When Ba5Al2Se8 in Cmce is calculated with hybrid DFT (HSE06), the computed smallest valence-to-conduction band separation at the same k-point is 3.16 eV and the bandgap calculated with spin–orbit coupling (SOC) is 3.11 eV.
We ran r²SCAN+U+rVV10 on MnCu₂K₂Cl₆ in No. 12 and found that its b-axis hole mass mh,b is 1.8 m₀, its hole band mass in a direction inclined at 11° to [100] is 5.1 m₀ and its mh at 11° to the (001) plane normal is 24 m₀.
When C₄H₆Mn₂O₆ in No. 14 is calculated with hybrid DFT (HSE06), the computed smallest valence-to-conduction band separation at the same k-point is 4.77 eV.
When Sr3Ga2TaO9 in P-3m1 is calculated with DFT (r2SCAN), the ħω_p is 1.46 eV, the RMS Fermi velocity is 2.27 ×10⁵ m/s, the ρλ is 53.4 ×10⁻¹⁶ Ω m², the lowest Drude plasma frequency is 0.21 eV, the largest intraband plasma frequency is 1.79 eV and the resistivity scaling figure of merit ρλ for the best axis is 35.9 ×10⁻¹⁶ Ω m².